First-principles data

| crystal | space group | system | theory | result |
|---|---|---|---|---|
| Zr2ZnAl | - | (100) surface slab, thickness ≈ 11 Å, indexed as {110} in the underlying tetragonal cell, In substituted for the outermost Al | HSE12s | electron work function 4.00 eV |
| Ti2Ir6B | Fm-3m | - | HISS | DOS within ~0.4 eV of EF 0.255 states/eV per atom |
| ScOBr | Pmmn | two-dimensional crystal, 3-layer slab | r2SCAN+D3(BJ) | hole effective mass (harmonic mean over directions) 1.128 m_0 |
| CaRh2GeP | I4mm | - | DFT (LDA) | DOS within ~0.4 eV of EF 0.505 states/eV per atom |
| CuAl2-type FeGe2 | - | Ta(Ge) center, 1-in-16 replacement | r2SCAN+rVV10 | DOS within ~0.4 eV of EF 0.414 states/eV per atom; spin polarization around the Fermi energy -5.87 %; total spin moment ms of the cell 12.49 μ_B; maximum site-projected spin moment 1.984 μ_B |
| Co2AlGe2 | P-3m1 | V(Co)^0 center, periodic cell with 30 atoms | DFT-PBEsol | DOS within ~0.4 eV of EF 0.390 states/eV per atom |
| RhSbS | P213 | (001) surface, 6.0 Å thick film | DFT (LDA) | ionization energy 5.08 eV |
| A15 Nb3In | - | Li(In) center, 1-in-8 replacement | hybrid DFT (HSE06) | substitution energy E_sub 1.92 eV |